Computed values

KBi in P2₁/c was studied in r2SCAN+rVV10 shifted to the HSE06 gap, where its refractive index at 589 nm for light polarized at 27° to a equals 2.90, its index of refraction at 589 nm for light polarized 51° from the c-axis equals 3.54 and its n (E ∥ b, λ = 589 nm) equals 3.87.
Ba2CaAg2S4 in C2/m was studied in r2SCAN+rVV10 shifted to the HSE06 gap, where its n (E ∥ b, λ = 589 nm) equals 2.50, its RI at 589 nm (almost normal to the bc plane) equals 2.51 and its index of refraction at 589 nm for light polarized 5° from the c-axis equals 2.56.
Within r2SCAN shifted to the HSE06 gap, GdBiO₃ in Cm is found to have a refractive index along the a axis at 589 nm of 2.12, a refractive index at 589 nm normal to the ab plane of 2.16 and a n (E ∥ b, λ = 589 nm) of 2.17.
Within r2SCAN+rVV10 shifted to the HSE06 gap, Cs₄V₂Se₇ in C2/m is found to have an index of refraction at 589 nm for light polarized 34° from the c-axis of 1.69, a n (E ∥ b, λ = 589 nm) of 2.42 and a refractive index at 589 nm for light polarized at 15° to a of 3.15.
Se₂Br₂ (selenium monobromide) in Aea2 was studied in r2SCAN+rVV10 shifted to the HSE06 gap, where its refractive index along the a axis at 589 nm equals 3.12, its n (E ∥ b, λ = 589 nm) equals 2.61 and its n (E ∥ c, λ = 589 nm) equals 2.79.
Na₅CoH₈ in Cmmm was studied in r2SCAN shifted to the HSE06 gap, where its refractive index along the a axis at 589 nm equals 1.64, its n (E ∥ b, λ = 589 nm) equals 1.62 and its n (E ∥ c, λ = 589 nm) equals 1.64.
La₂YIn₃Te₆ in C2/m was studied in r2SCAN+rVV10 shifted to the HSE06 gap, where its refractive index along the a axis at 589 nm equals 3.72, its n (E ∥ b, λ = 589 nm) equals 3.73 and its refractive index at 589 nm normal to the ab plane equals 4.00.
Within r2SCAN+rVV10 shifted to the HSE06 gap, Ba₂GeS₄ in P2₁/m is found to have a RI at 589 nm (almost normal to the bc plane) of 2.27, a n (E ∥ b, λ = 589 nm) of 2.28 and an index of refraction at 589 nm for light polarized 10° from the c-axis of 2.32.